DFT results

1. Sr₄GeTeI₂ [P2/m], uniaxial strain ∥ [100]: -1.5%: PET-OMAD-S (machine-learned potential) lowest Γ-point phonon frequency excluding acoustic modes (imaginary reported as negative) 40.37 cm⁻¹